Computed values

PBEsol run on ZnPd2TiLa in I-4m2 finished: softest optical mode frequency at q = 0 (negative if unstable) = 81.80 cm-1
HSE06 run on scheelite calcium tungstate finished: softest optical mode frequency at q = 0 (negative if unstable) = 84.82 cm-1